rhombohedral CdSnSeTe in R3m by PBE → length of lattice vector a 4.328 angstrom, c lattice constant 20.89 angstrom, ρ 6.433 g/cm³, mean distance to the closest neighbouring atom 2.987 angstrom